Simulation summary

Compound; System; Functional; Remark; ²⁹Si isotropic hyperfine coupling constant [MHz]; ²⁹Si dipolar hyperfine coupling T (A∥ = a_iso + 2T) [MHz]
silicon (Si); Cu substitutional, charge +1, spin 1, about C3v symmetry, nucleus: Si with 4 Si at 2.35 to 2.39 Å, 3.87 Å from the atom with the most spin, mean of 3 alike; PBEsol on HSE06 geometries; "the ground state is unsure; the isotropic part lacks core polarization"; -2.73; -1.23